Calculations on NbW (space group Fd-3m) with DFT (r2SCAN) yield a magnetization M of 0.00 μB per atom.

With hybrid DFT (HSE06), we obtain for Al1 H1 Pb1 Sr1 (space group P3m1, trigonal) a mean atomic volume of 23.0 Å³/atom.

With DFT (r2SCAN), we obtain for Co3 Fe1 Mn1 Se4 (space group P-42m, tetragonal) a mean atomic volume of 19.4 Å³/atom.

Calculations on alpha-titanium nitride bromide (space group Pmmn, orthorhombic) with r2SCAN+D3 yield a magnetization M of 0.00 μB per atom.

Calculations on Au3 K1 S2 (space group P-3m1, trigonal) with HSEsol yield a magnetization M of 0.00 μB per atom.

With DFT (PBE), we obtain for Cs3 Gd1 I6 (space group R-3c, rhombohedral) a theoretical density of 3.83 g/cm^3, an energy relative to the most stable decomposition products of -20 meV/atom and a cohesive energy of the solid of 2.93 eV per atom.

Calculations on La2CdSn2 (space group P4/m) with DFT (PBEsol) yield a theoretical density of 7.26 g/cm^3 and an electronic DOS g(EF) of 0.49 per eV per atom.

Calculations on Mn2FeO3 (space group C2/c) with r2SCAN+U yield a calculated min. direct gap of 1.93 eV.